{"compound": "CaPd₄Al₃", "space_group": "R3̄m, No. 166", "method": "r2SCAN", "compression modulus [GPa]": 87}
{"compound": "Ca₃Ni₂In₅", "space_group": "P4/mbm, No. 127", "method": "r2SCAN", "atomic volume [Å³ per atom]": 23}
{"compound": "CoAuZn₂", "space_group": "P4/mmm, No. 123", "method": "r2SCAN", "atomic volume [Å³ per atom]": 14}
{"compound": "Sr₂Ca₂Sb₂S", "space_group": "I4/mmm, No. 139", "method": "r2SCAN+rVV10", "compression modulus [GPa]": 42}
{"compound": "Mg₅PdGa₄", "space_group": "P4/mmm, No. 123", "method": "r2SCAN", "compression modulus [GPa]": 60}
{"compound": "Rb₂NaAl₆F₂₁", "space_group": "C2, No. 5", "method": "r2SCAN", "me* at 2° from a [m0]": 0.55, "b-axis electron effective mass [m0]": 0.56, "electron effective mass me* at 2° from the (001) normal [m0]": 0.58}
{"compound": "SrV(PO₄)₂", "space_group": "P1̄, No. 2", "method": "r2SCAN+U", "effective electron mass at 3° to the [110] direction [m0]": 21}
{"compound": "Ag₃Zn₂Al₃", "space_group": "P1̄, No. 2", "method": "r2SCAN", "shear modulus [GPa]": 29.5, "E-modulus [GPa]": 80.2, "Poisson's ratio": 0.36, "density [g/cm³]": 6.98, "bulk modulus [GPa]": 94.9, "universal anisotropy factor AU": 1.6}
{"compound": "La2MnPt3Si4", "space_group": "P-4m2", "method": "r2SCAN", "magnitude of the Mn quadrupole coupling constant [MHz]": 19.8, "highest Mn NQR frequency [MHz]": 5.64}
{"compound": "MoCrCo", "space_group": "Imma, No. 74", "method": "r2SCAN", "4d-projected electron count per Mo site in the occupied bands": 5.3, "band center ε_4d − EF of occupied Mo states [eV]": -2.56, "3d-projected electron count per Cr site in the occupied bands": 5.2, "band center ε_3d − EF of occupied Cr states [eV]": -2.37, "3d-projected electron count per Co site in the occupied bands": 7.7, "band center ε_3d − EF of occupied Co states [eV]": -2.75}
{"compound": "Cs₄Cd₃F₁₀", "space_group": "I4/mmm, No. 139", "method": "r2SCAN", "atomic volume [Å³ per atom]": 19}
{"compound": "Ti₄NbMn₅", "space_group": "P4/mmm, No. 123", "method": "r2SCAN", "average volume of titanium atoms by Bader partitioning [Å³]": 10.6, "average volume of niobium atoms by Bader partitioning [Å³]": 14.3, "average volume of manganese atoms by Bader partitioning [Å³]": 16.6}
{"compound": "Sr₂AgAl₃Ge₄", "space_group": "P4̄m2, No. 115", "method": "r2SCAN", "average volume of strontium atoms by Bader partitioning [Å³]": 19.4, "average volume of silver atoms by Bader partitioning [Å³]": 22.3, "average volume of aluminum atoms by Bader partitioning [Å³]": 11.1, "average volume of germanium atoms by Bader partitioning [Å³]": 30.5}
{"compound": "Eu7Cl2F12", "space_group": "P-6", "method": "r2SCAN", "shear modulus [GPa]": 31.7, "E-modulus [GPa]": 83.0, "Poisson's ratio": 0.31, "density [g/cm³]": 6.74, "bulk modulus [GPa]": 72.3, "universal anisotropy factor AU": 0.01}
{"compound": "In3NpF7", "space_group": "Cm", "method": "r2SCAN+U", "E_f [eV/atom]": -2.7}
{"compound": "Nb₃V₈Au", "space_group": "P3m1, No. 156", "method": "r2SCAN", "shear modulus [GPa]": 65.6, "E-modulus [GPa]": 175, "Poisson's ratio": 0.34, "density [g/cm³]": 8.18, "bulk modulus [GPa]": 178, "universal anisotropy factor AU": 0.06}
{"compound": "C₁₄H₁₀AgN₅O₃S₂", "space_group": "P2/c, No. 13", "method": "r2SCAN+rVV10", "electron density-of-states effective mass [m0]": 4.2, "effective density of states in the conduction band at 300 K [cm^-3]": 2.2e+20, "energy separation between the two lowest conduction bands [eV]": 0.00, "effective mass of holes [m0]": 13, "valence band DOS mass [m0]": 8.1, "VB effective density of states at 300 K [cm^-3]": 5.8e+20}
{"compound": "La₃RuAg₂", "space_group": "Immm, No. 71", "method": "r2SCAN", "wavelength of the reflectance dip [nm]": 510, "dip reflectivity R_dip [%]": 48}
{"compound": "In2SiTe6", "space_group": "C2/c", "method": "r2SCAN+rVV10", "5s-projected electron count per In site in the occupied bands": 1.2, "band center ε_5s − E_VBM of occupied In states [eV]": -5.73, "5p-projected electron count per In site in the occupied bands": 1.7, "3p-projected electron count per Si site in the occupied bands": 2.5, "5s-projected electron count per Te site in the occupied bands": 1.8, "band center ε_5s − E_VBM of occupied Te states [eV]": -10.87}
{"compound": "Y₂Ni₂Ir", "space_group": "C2/c, No. 15", "method": "r2SCAN", "reflectivity at 450 nm [%]": 55, "reflectivity at 550 nm [%]": 57, "reflectivity at 633 nm [%]": 57, "reflectivity at 650 nm [%]": 57}
{"compound": "K₂EuIO₆", "space_group": "Fm3̄m, No. 225", "method": "r2SCAN", "E_f [eV/atom]": -1.7}
{"compound": "C₁₀H₁₆CdN₆NiO₂", "space_group": "C2/c, No. 15", "method": "r2SCAN+rVV10", "elastic tensor component C44 [GPa]": 7.0, "elastic tensor component C55 [GPa]": 10.9, "elastic tensor component C66 [GPa]": 6.2, "elastic tensor component C15 [GPa]": -7.8, "elastic tensor component C25 [GPa]": -3.9, "elastic tensor component C35 [GPa]": -8.3}
{"compound": "Rb₂MnU₃O₁₁", "space_group": "R3̄c, No. 167", "method": "r2SCAN+U", "5f-projected electron count per U site in the occupied bands": 2.4, "band center ε_5f − E_VBM of occupied U states [eV]": -2.35, "2p-projected electron count per O site in the occupied bands": 4.6, "band center ε_2p − E_VBM of occupied O states [eV]": -2.69}
{"compound": "La7Co2Ga2", "space_group": "Cmmm", "method": "r2SCAN", "absorptive part of the interband relative permittivity at 3 eV": 13, "absorptive part of the interband relative permittivity at 5 eV": 6.3}
{"compound": "Pd₅Sb₂Te₂", "space_group": "C2/m, No. 12", "system": "121Sb Mössbauer spectrum", "method": "r2SCAN", "isomer shift (IS) at the Sb site relative to InSb [mm/s]": -0.48, "Mössbauer quadrupole coupling of antimony [mm/s]": -2.65, "Sb-site Vzz [×10²¹ V/m²]": 6.04, "EFG asymmetry parameter η at the Sb site": 0.40}
{"compound": "Sc2IrPdGa4", "space_group": "Amm2", "method": "r2SCAN", "mean atoms-in-molecules (AIM) charge on Sc [e]": 1.61, "mean atoms-in-molecules (AIM) charge on Ir [e]": -1.74, "mean atoms-in-molecules (AIM) charge on Pd [e]": -1.26, "mean atoms-in-molecules (AIM) charge on Ga [e]": -0.06}
{"compound": "BeSiSb₂", "space_group": "I4̄2d, No. 122", "method": "r2SCAN+rVV10", "elastic tensor component C11 [GPa]": 108, "elastic tensor component C12 [GPa]": 42.7, "elastic tensor component C13 [GPa]": 41.4, "elastic tensor component C33 [GPa]": 109, "elastic tensor component C44 [GPa]": 54.6, "elastic tensor component C66 [GPa]": 55.4}
{"compound": "KRuV₂O₈", "space_group": "C2/m, No. 12", "method": "r2SCAN", "shortest V–O bond length [Å]": 1.61, "shortest Ru–O bond length [Å]": 1.91, "shortest K–O bond length [Å]": 2.80}
{"compound": "Ce₂SbO₂", "space_group": "I4/mmm, No. 139", "method": "r2SCAN", "L*": 62, "a* value": 0.00, "colour coordinate b*": 7, "CIELAB chroma C*": 7}
{"compound": "Rb₃Dy₂TmTe₆", "space_group": "C2/m, No. 12", "method": "r2SCAN+rVV10", "mh* (∥ b) [m0]": 0.37, "a-axis hole mass mh,a [m0]": 0.37, "hole effective mass perpendicular to the ab plane [m0]": 2.6}
{"compound": "YCo₂GeN", "space_group": "Cmcm, No. 63", "method": "r2SCAN", "4d-projected electron count per Y site in the occupied bands": 1.9, "band center ε_4d − EF of occupied Y states [eV]": -3.24, "3d-projected electron count per Co site in the occupied bands": 7.8, "band center ε_3d − EF of occupied Co states [eV]": -2.13, "4s-projected electron count per Ge site in the occupied bands": 1.4, "band center ε_4s − EF of occupied Ge states [eV]": -9.73}
{"compound": "SrPdBi₃", "space_group": "Pmn2₁, No. 31", "method": "r2SCAN+rVV10", "L*": 78, "a* value": 1, "colour coordinate b*": 1, "CIELAB chroma C*": 1}